α-Al2O3 (R-3c), interstitial Al, charge -2, spin 1/2, about C3 symmetry, nucleus: O with 4 Al at 1.82 to 2.00 Å, 3.67 Å from the atom with the most spin, mean of 3 alike
functional: HSE06
remark: the state is in doubt
principal ¹⁷O hyperfine value (smallest in size): -1.34 MHz
principal ¹⁷O hyperfine value (middle in size): -1.45 MHz
principal ¹⁷O hyperfine value (largest in size): -2.25 MHz
core-polarization part of the isotropic ¹⁷O hyperfine coupling: 0.14 MHz

tetragonal O3SrTi (I4/mcm), oxygen–titanium divacancy, charge -1, spin 1/2, on the O site with 4 Sr and 2 Ti at a mean 2.49 Å, about C1 symmetry, nucleus: O with 2 Ti at 1.88 to 2.08 Å and 2 Sr at 2.74 to 2.75 Å, 2.32 Å from the atom with the most spin
functional: HSE06
remark: this charge is never the stable one; some of the distortion may be the host's own
principal ¹⁷O hyperfine value (smallest in size): -5.65 MHz
principal ¹⁷O hyperfine value (middle in size): -6.82 MHz
principal ¹⁷O hyperfine value (largest in size): -125 MHz
core-polarization part of the isotropic ¹⁷O hyperfine coupling: 34.5 MHz

alpha-quartz O2Si (P3_221), Mg-for-Si substitution complexed with a N-for-O substitution, charge +1, spin 1, about C1 symmetry, nucleus: O with 2 Si at 1.59 to 1.63 Å, 2.79 Å from the atom with the most spin
functional: HSE06
principal ¹⁷O hyperfine value (smallest in size): -5.63 MHz
principal ¹⁷O hyperfine value (middle in size): -6.06 MHz
principal ¹⁷O hyperfine value (largest in size): -11.9 MHz
core-polarization part of the isotropic ¹⁷O hyperfine coupling: 1.42 MHz

baddeleyite (O2Zr), interstitial H complexed with a native O interstitial, charge 0, spin 1/2, about C1 symmetry, nucleus: O with 1 O at 2.04 Å, 3 Zr at 2.20 to 2.22 Å and 1 H at 2.31 Å, with the most spin
functional: HSE06
remark: this charge is never the stable one
principal ¹⁷O hyperfine value (smallest in size): 64.1 MHz
principal ¹⁷O hyperfine value (middle in size): 64.5 MHz
principal ¹⁷O hyperfine value (largest in size): -272 MHz
core-polarization part of the isotropic ¹⁷O hyperfine coupling: 97.5 MHz